Crystal; Space group; Functional; Perceptual lightness L*; CIE 1976 a* coordinate; Colour coordinate b*; C*_ab
Ag3Zn4; I4/mmm, No. 139; r2SCAN; 87; 0.00; 1; 1
HfIrCuIn; F-43m; r2SCAN; 68; 9; -12; 16